- bare (100)-oriented germanium surface with asymmetric dimers in a primitive (2×2) pattern, C atom (in C6H18HfN3; bonded to 3 H and N; C-N 1.45 Å; one of 2 alike) of the adsorbed product of the step Hf(NMe2)3* → Hf(NMe2)2* + NMe2* (earlier: Hf(NMe2)4 dissociates at its bond to NMe2), surface coverage 0.78 nm⁻²: PBEsol ΔSCF on r2SCAN+rVV10 geometries (remark: its lab check passed, but had no case like this; the product may have lower forms) C 1s binding energy (referenced to the vacuum level of the adsorbate-free surface, calibrated to one measured line) 290.39 eV